Computed values

zincblende indium arsenide, Sn at the As position (SnAs), net charge -1 e by DFT (r2SCAN) -> Sn displacement from the ideal lattice site 0.01 Å